Computed values

We ran HSE06 + SOC on positive charge carriers (holes) in WY2O6 (P2/c) (remark: The holes are so heavy that they may hop rather than move in bands, which the calculation assumes) and found that its thermopower S with 1e+18 carriers/cm³ at 300 K is 738 μV K⁻¹, its thermopower S with 1e+19 carriers/cm³ at 300 K is 539 μV K⁻¹, its thermopower S with 1e+20 carriers/cm³ at 300 K is 342 μV K⁻¹ and its thermopower S with 1e+21 carriers/cm³ at 300 K is 150 μV K⁻¹.

When mobile electrons in BeZn3S4 (R3m) is calculated with r2SCAN + SOC, the thermopower S with 1e+18 carriers/cm³ at 300 K is -307 μV K⁻¹, the thermopower S with 1e+19 carriers/cm³ at 300 K is -131 μV K⁻¹ and the thermopower S with 1e+20 carriers/cm³ at 300 K is -60 μV K⁻¹.

When holes in orthorhombic Bi2Se3 (Pnma) is calculated with HSE06 + SOC, the thermopower S with 1e+18 carriers/cm³ at 300 K is 587 μV K⁻¹, the thermopower S with 1e+19 carriers/cm³ at 300 K is 389 μV K⁻¹, the thermopower S with 1e+20 carriers/cm³ at 300 K is 197 μV K⁻¹ and the thermopower S with 1e+21 carriers/cm³ at 300 K is 72 μV K⁻¹.

When positive charge carriers (holes) in ordered MgTe0.25Se0.75 (R3m) is calculated with HSE06 + SOC, the thermopower S with 1e+18 carriers/cm³ at 300 K is 446 μV K⁻¹, the thermopower S with 1e+19 carriers/cm³ at 300 K is 248 μV K⁻¹, the thermopower S with 1e+20 carriers/cm³ at 300 K is 67 μV K⁻¹ and the thermopower S with 1e+21 carriers/cm³ at 300 K is 20 μV K⁻¹.

When mobile electrons in AlGaMgTe2Se2 (P1) is calculated with HSE06 + SOC, the thermopower S with 1e+18 carriers/cm³ at 300 K is -418 μV K⁻¹, the thermopower S with 1e+19 carriers/cm³ at 300 K is -231 μV K⁻¹, the thermopower S with 1e+20 carriers/cm³ at 300 K is -97 μV K⁻¹ and the thermopower S with 1e+21 carriers/cm³ at 300 K is -32 μV K⁻¹.

When positive charge carriers (holes) in GaZn2O2N (Cmc2_1) is calculated with r2SCAN + SOC, the thermopower S with 1e+18 carriers/cm³ at 300 K is 625 μV K⁻¹, the thermopower S with 1e+19 carriers/cm³ at 300 K is 429 μV K⁻¹, the thermopower S with 1e+20 carriers/cm³ at 300 K is 243 μV K⁻¹ and the thermopower S with 1e+21 carriers/cm³ at 300 K is 109 μV K⁻¹.

When positive charge carriers (holes) in In2ZnGeN4 (I-42m) is calculated with r2SCAN + SOC (remark: The undoped crystal's own electrons and holes change the coefficient by 10 μV/K or more up to 10¹⁹ per cm³ at 900 K, and the second set's often at heavier doping and lower temperature too. Those values hang on the gap, and on giving electrons and holes the same relaxation time. r2SCAN usually makes a gap too narrow. HSE06 gives these bands a gap of 1.54 eV), the thermopower S with 1e+18 carriers/cm³ at 300 K is 613 μV K⁻¹, the thermopower S with 1e+19 carriers/cm³ at 300 K is 417 μV K⁻¹, the thermopower S with 1e+20 carriers/cm³ at 300 K is 238 μV K⁻¹ and the thermopower S with 1e+21 carriers/cm³ at 300 K is 110 μV K⁻¹.

When positive charge carriers (holes) in two-layer pseudowollastonite (CaSiO3) is calculated with HSE06 + SOC, the thermopower S with 1e+18 carriers/cm³ at 300 K is 707 μV K⁻¹, the thermopower S with 1e+19 carriers/cm³ at 300 K is 509 μV K⁻¹, the thermopower S with 1e+20 carriers/cm³ at 300 K is 312 μV K⁻¹ and the thermopower S with 1e+21 carriers/cm³ at 300 K is 130 μV K⁻¹.

When positive charge carriers (holes) in MgTeO3 (Pnma) is calculated with HSE06 + SOC, the thermopower S with 1e+18 carriers/cm³ at 300 K is 698 μV K⁻¹, the thermopower S with 1e+19 carriers/cm³ at 300 K is 500 μV K⁻¹, the thermopower S with 1e+20 carriers/cm³ at 300 K is 302 μV K⁻¹ and the thermopower S with 1e+21 carriers/cm³ at 300 K is 112 μV K⁻¹.

When positive charge carriers (holes) in YPSe4 (P-1) is calculated with HSE06 + SOC, the thermopower S with 1e+18 carriers/cm³ at 300 K is 628 μV K⁻¹, the thermopower S with 1e+19 carriers/cm³ at 300 K is 431 μV K⁻¹, the thermopower S with 1e+20 carriers/cm³ at 300 K is 238 μV K⁻¹ and the thermopower S with 1e+21 carriers/cm³ at 300 K is 66 μV K⁻¹.

We ran r2SCAN + SOC on mobile electrons in KHSeO3 (P-1) and found that its thermopower S with 1e+18 carriers/cm³ at 300 K is -620 μV K⁻¹, its thermopower S with 1e+19 carriers/cm³ at 300 K is -423 μV K⁻¹, its thermopower S with 1e+20 carriers/cm³ at 300 K is -230 μV K⁻¹ and its thermopower S with 1e+21 carriers/cm³ at 300 K is -76 μV K⁻¹.

We ran r2SCAN + SOC on positive charge carriers (holes) in SnCdAsP (Cc) (remark: The undoped crystal's own electrons and holes change the coefficient by 10 μV/K or more up to 10¹⁸ per cm³ at 600 K and up to 10¹⁹ at 900 K, and the second set's often at heavier doping and lower temperature too. Those values, of which some even have their sign reversed, hang on the gap, and on giving electrons and holes the same relaxation time. r2SCAN usually makes a gap too narrow. HSE06 gives these bands a gap of 0.74 eV) and found that its thermopower S with 1e+18 carriers/cm³ at 300 K is 392 μV K⁻¹, its thermopower S with 1e+19 carriers/cm³ at 300 K is 226 μV K⁻¹, its thermopower S with 1e+20 carriers/cm³ at 300 K is 115 μV K⁻¹ and its thermopower S with 1e+21 carriers/cm³ at 300 K is 45 μV K⁻¹.

We ran r2SCAN + SOC on mobile electrons in α-SrGeO3 and found that its thermopower S with 1e+18 carriers/cm³ at 300 K is -391 μV K⁻¹, its thermopower S with 1e+19 carriers/cm³ at 300 K is -201 μV K⁻¹ and its thermopower S with 1e+20 carriers/cm³ at 300 K is -62 μV K⁻¹.

We ran r2SCAN + SOC on holes in InGa2Sb3 (Cc) (remark: The undoped crystal's own electrons and holes change the coefficient by 10 μV/K or more up to 10¹⁸ per cm³ at 300 K, up to 10¹⁹ at 600 K and up to 10¹⁹ at 900 K, and the second set's often at heavier doping and lower temperature too. Those values, of which some even have their sign reversed, hang on the gap, and on giving electrons and holes the same relaxation time. r2SCAN usually makes a gap too narrow. HSE06 gives these bands a gap of 0.40 eV) and found that its thermopower S with 1e+18 carriers/cm³ at 300 K is 336 μV K⁻¹, its thermopower S with 1e+19 carriers/cm³ at 300 K is 202 μV K⁻¹ and its thermopower S with 1e+20 carriers/cm³ at 300 K is 67 μV K⁻¹.

When mobile electrons in WCu2O4 (P-1) is calculated with HSE06 + SOC (remark: The electrons are so heavy that they may hop rather than move in bands, which the calculation assumes), the thermopower S with 1e+18 carriers/cm³ at 300 K is -702 μV K⁻¹, the thermopower S with 1e+19 carriers/cm³ at 300 K is -504 μV K⁻¹, the thermopower S with 1e+20 carriers/cm³ at 300 K is -307 μV K⁻¹ and the thermopower S with 1e+21 carriers/cm³ at 300 K is -117 μV K⁻¹.

We ran r2SCAN + SOC on positive charge carriers (holes) in ordered Mg0.75Zn0.25O (Pm-3m) and found that its thermopower S with 1e+18 carriers/cm³ at 300 K is 691 μV K⁻¹, its thermopower S with 1e+19 carriers/cm³ at 300 K is 492 μV K⁻¹, its thermopower S with 1e+20 carriers/cm³ at 300 K is 294 μV K⁻¹ and its thermopower S with 1e+21 carriers/cm³ at 300 K is 100 μV K⁻¹.